Simulation summary

1. InGa3S4 in P63/mmc: r2SCAN+rVV10 ΔE$_f$ -0.7 eV atom⁻¹
2. rock-salt TaC in Fm$\bar{3}$m: r²SCAN ΔE$_f$ -0.7 eV atom⁻¹; vs lab value: formation enthalpy -143.6 kJ/mol, or -0.7442 eV/atom (298 K)